Computed values

gas-phase reaction Al(MeCp)Cl2 → Al(MeCp)Cl + Cl | rev-vdW-DF2//PBE0-D3(BJ) (remark: not checked against measurements) | ΔH_r(T = 298 K): 452.4 kJ mol⁻¹